Task: estimate the r2SCAN+rVV10 shifted to the HSE06 gap result for InSBr in No. 14.
Answer: refractive index at 589 nm (at 4° from a) 2.26, refractive index at 589 nm (nearly perpendicular to the ab plane) 2.37 and refractive index at 589 nm (along b) 2.41

Q: What does r2SCAN shifted to the HSE06 gap give for Li4ThSe4 in No. 12?
A: The refractive index at 589 nm (at 47° from c) is 2.34, the refractive index at 589 nm (at 11° from a) is 2.35 and the refractive index at 589 nm (along b) is 2.41.

Q: What does r2SCAN shifted to the HSE06 gap give for PbCdGeO5 in C2/c?
A: The refractive index at 589 nm (at 16° from a) is 2.12, the refractive index at 589 nm (along b) is 2.14 and the refractive index at 589 nm (at 39° from c) is 2.15.

Task: estimate the r2SCAN shifted to the HSE06 gap result for BaGeB2Se6 in No. 1.
Answer: refractive index at 589 nm (at 31° from a) 2.72, refractive index at 589 nm (at 36° from b) 2.76 and refractive index at 589 nm (at 38° from c) 2.94

Q: What does r2SCAN+rVV10 shifted to the HSE06 gap give for C7H7BrOS in P212121?
A: The refractive index at 589 nm (along a) is 1.61, the refractive index at 589 nm (along b) is 1.81 and the refractive index at 589 nm (along c) is 2.00.

Task: estimate the r2SCAN+rVV10 shifted to the HSE06 gap result for RbLiNpS3 in No. 63.
Answer: refractive index at 589 nm (along a) 2.38, refractive index at 589 nm (along b) 2.12 and refractive index at 589 nm (along c) 2.33

Q: What does r2SCAN+rVV10 shifted to the HSE06 gap give for KTlCuCl3 in No. 63?
A: The refractive index at 589 nm (along a) is 1.98, the refractive index at 589 nm (along b) is 1.99 and the refractive index at 589 nm (along c) is 2.01.

Task: estimate the r2SCAN shifted to the HSE06 gap result for Ag2IrF7 in No. 15.
Answer: refractive index at 589 nm (nearly perpendicular to the ab plane) 1.87, refractive index at 589 nm (along b) 2.15 and refractive index at 589 nm (at 3° from a) 2.25

Q: What does r2SCAN+rVV10 shifted to the HSE06 gap give for BaSrZnS3 in No. 62?
A: The refractive index at 589 nm (along a) is 2.30, the refractive index at 589 nm (along b) is 2.35 and the refractive index at 589 nm (along c) is 2.31.

Q: What does r2SCAN shifted to the HSE06 gap + spin-orbit coupling give for tetragonal BaBi4Ti4O15?
A: The refractive index at 589 nm (across c) is 2.66 and the refractive index at 589 nm (along c) is 2.60.

Q: What does r2SCAN+rVV10 shifted to the HSE06 gap give for Rb2GdYSe4 in No. 164?
A: The refractive index at 589 nm (across c) is 2.46 and the refractive index at 589 nm (along c) is 2.32.

Q: What does r2SCAN shifted to the HSE06 gap give for Bi10Mo3O24 in No. 5?
A: The refractive index at 589 nm (at 4° from c) is 2.34, the refractive index at 589 nm (along b) is 2.35 and the refractive index at 589 nm (nearly perpendicular to the bc plane) is 2.36.

Task: estimate the r2SCAN shifted to the HSE06 gap result for ordered Na2AgAs0.5P0.5 in No. 38.
Answer: refractive index at 589 nm (along a) 3.19, refractive index at 589 nm (along b) 3.05 and refractive index at 589 nm (along c) 4.15

Task: estimate the r2SCAN+rVV10 shifted to the HSE06 gap result for Li2BaGeTe4 in No. 121.
Answer: refractive index at 589 nm (across c) 2.99 and refractive index at 589 nm (along c) 2.89

Task: estimate the r2SCAN shifted to the HSE06 gap result for AgCO2 in No. 14.
Answer: refractive index at 589 nm (at 18° from a) 1.81, refractive index at 589 nm (along b) 1.99 and refractive index at 589 nm (at 32° from c) 2.11

Q: What does r2SCAN+rVV10 shifted to the HSE06 gap give for TcIBr3 in Cc?
A: The refractive index at 589 nm (at 46° from b) is 3.30, the refractive index at 589 nm (at 47° from b) is 3.37 and the refractive index at 589 nm (at 26° from a) is 3.57.

Q: What does r2SCAN+U shifted to the HSE06 gap give for FrCeCl5 in Immm?
A: The refractive index at 589 nm (along a) is 1.76, the refractive index at 589 nm (along b) is 1.94 and the refractive index at 589 nm (along c) is 1.89.

Q: What does r2SCAN+rVV10 shifted to the HSE06 gap give for Cs4YNp3S8 in No. 166?
A: The refractive index at 589 nm (across c) is 2.64 and the refractive index at 589 nm (along c) is 2.28.

Q: What does r2SCAN+rVV10 shifted to the HSE06 gap give for Na2TlOsBr8 in P2/m?
A: The refractive index at 589 nm (along b) is 0.73, the refractive index at 589 nm (at 36° from a) is 2.39 and the refractive index at 589 nm (at 34° from c) is 2.83.

Task: estimate the r2SCAN+rVV10 shifted to the HSE06 gap result for CsOsH2Br8 in P-1.
Answer: refractive index at 589 nm (at 26° from a) 2.07, refractive index at 589 nm (at 58° from b) 2.78 and refractive index at 589 nm (at 10° from c) 2.79

Q: What does r2SCAN shifted to the HSE06 gap give for Eu2PdH4 in No. 62?
A: The refractive index at 589 nm (along a) is 3.76, the refractive index at 589 nm (along b) is 3.85 and the refractive index at 589 nm (along c) is 3.61.

Q: What does r2SCAN+rVV10 shifted to the HSE06 gap give for CsPbTbCl6 in P312?
A: The refractive index at 589 nm (across c) is 1.77 and the refractive index at 589 nm (along c) is 1.73.

Task: estimate the r2SCAN shifted to the HSE06 gap result for Li4Sr3As2P2 in No. 71.
Answer: refractive index at 589 nm (along a) 3.09, refractive index at 589 nm (along b) 3.07 and refractive index at 589 nm (along c) 3.10

Task: estimate the r2SCAN+rVV10 shifted to the HSE06 gap result for CsK2AsS4 in No. 121.
Answer: refractive index at 589 nm (across c) 1.94 and refractive index at 589 nm (along c) 1.92

Task: estimate the r2SCAN+U+rVV10 shifted to the HSE06 gap result for FeCl6 in No. 2.
Answer: refractive index at 589 nm (at 27° from c) 2.76, refractive index at 589 nm (at 24° from a) 1.88 and refractive index at 589 nm (at 22° from b) 2.37

Q: What does r2SCAN+rVV10 shifted to the HSE06 gap give for AgHP2O6 in No. 15?
A: The refractive index at 589 nm (nearly perpendicular to the ab plane) is 1.69, the refractive index at 589 nm (along b) is 1.69 and the refractive index at 589 nm (at 7° from a) is 1.74.

Task: estimate the r2SCAN shifted to the HSE06 gap result for CuAu-ordered CuAlS2.
Answer: refractive index at 589 nm (across c) 2.45 and refractive index at 589 nm (along c) 2.53
When CuAlS2 (chalcopyrite, I-42d) is measured, the refractive index is 2.4.

Q: What does r2SCAN+rVV10 shifted to the HSE06 gap give for Tl2ReO2F4 in No. 12?
A: The refractive index at 589 nm (at 32° from c) is 1.87, the refractive index at 589 nm (along b) is 1.95 and the refractive index at 589 nm (at 34° from a) is 2.34.

Q: What does r2SCAN shifted to the HSE06 gap give for MgIrF6 in No. 148?
A: The refractive index at 589 nm (across c) is 1.75 and the refractive index at 589 nm (along c) is 2.03.

Q: What does r2SCAN+rVV10 shifted to the HSE06 gap give for IrSBr in No. 59?
A: The refractive index at 589 nm (along a) is 3.18, the refractive index at 589 nm (along b) is 5.81 and the refractive index at 589 nm (along c) is 2.76.

Task: estimate the r2SCAN+rVV10 shifted to the HSE06 gap result for C17H14O3S in No. 2.
Answer: refractive index at 589 nm (at 30° from a) 1.59, refractive index at 589 nm (at 43° from b) 1.91 and refractive index at 589 nm (at 18° from c) 2.08

Q: What does r2SCAN+rVV10 shifted to the HSE06 gap give for Rb2Er2PaS6 in C2/m?
A: The refractive index at 589 nm (perpendicular to the ab plane) is 2.07, the refractive index at 589 nm (along b) is 2.53 and the refractive index at 589 nm (along a) is 2.54.